First-principles data

formula  symmetry  system  method  remark  surface energy σ [J/m²]
GaIr3Mn4  I-4m2  (112) surface  DFT-r2SCAN  -  2.0
BiCs3Hg2Sn  P2_1/m  (30-4) surface  DFT-r2SCAN  -  0.2
Mn16Nb7Sn8Ta  Pmm2  (100) surface  DFT-r2SCAN  -  1.4
AlAu2Ga3  P4/nmm  (102) surface  DFT-r2SCAN  -  0.9
half-Heusler AsCaLi  F-43m  (110) surface  DFT-r2SCAN  -  0.7
Cr2Mn3H5  C2/m  (10-3) surface  DFT-r2SCAN  -  1.4
α-BiFeO3  -  (10-14) surface  r²SCAN+U  -  1.0
AlHf2Li2PtRhSn  R3m  (01-12) surface  DFT-r2SCAN  may be polar  1.7
Ni9Sn  P4/mmm  (100) surface  DFT-r2SCAN  -  2.2
Cu3O4V  I-42m  (101) surface  DFT-r2SCAN  perhaps lowered by a distortion  0.5
CaFe6O10  P-1  (1-20) surface  r²SCAN+U  -  1.2
Cr2LuZn4  I4/mmm  (101) surface  DFT-r2SCAN  -  1.6